Formula & Space group & Method & Result \\
\hline
Mn2VSe3 (manganese vanadium selenide) & P21/m & r2SCAN+rVV10 & maximum sphere-projected spin moment 3.97 μ_B \\
CuAsO4 & I41md & DFT-r2SCAN & heat of formation -0.95 eV per atom \\
VRh6Pd & P4/mmm & DFT-r2SCAN & single-crystal elastic constant C11 390 GPa; single-crystal elastic constant C12 211 GPa; single-crystal elastic constant C13 191 GPa; single-crystal elastic constant C33 406 GPa; single-crystal elastic constant C44 163 GPa; single-crystal elastic constant C66 192 GPa \\
BaNiSe2 (barium nickel selenide) & P4/nmm & DFT-r2SCAN & N_5d(E_F) of Ba in states/(eV·Ba atom) 0.042; N_3d(E_F) of Ni in states/(eV·Ni atom) 0.49; N_4p(E_F) of Se in states/(eV·Se atom) 0.22 \\
intermetallic LaAg & Cmcm & DFT-r2SCAN & heat of formation -0.26 eV per atom \\
NdPtSi (neodymium platinum silicide) & I41md & DFT-r2SCAN & plasma frequency ω_p 3.57 eV; rms band velocity at the Fermi level 3.90 ×10⁵ m/s; interconnect figure of merit ρλ 16.8 ×10⁻¹⁶ Ω m²; ω_p,min 3.39 eV; largest intraband plasma frequency 3.66 eV; ρ_0λ along the best axis 15.5 ×10⁻¹⁶ Ω m² \\
intermetallic Sr2NiRh3Sn4 & P-4m2 & DFT-r2SCAN & EFG tensor eigenvalue V_zz for Sr 1.62 ×10²¹ V/m²; η of the EFG at Sr 0.32; absolute value of eQV_zz/h at the strontium nucleus 11.9 MHz; highest-frequency Sr NQR line 1.97 MHz; EFG tensor eigenvalue V_zz for Ni 0.75 ×10²¹ V/m²; η of the EFG at Ni 0.00 \\
Sr2MgAu4Si3 (strontium magnesium gold silicide) & P-4m2 & DFT-r2SCAN & mean net atomic charge of Sr from Bader analysis 1.42 e; mean net atomic charge of Mg from Bader analysis 1.55 e; mean net atomic charge of Au from Bader analysis -1.25 e; mean net atomic charge of Si from Bader analysis 0.21 e \\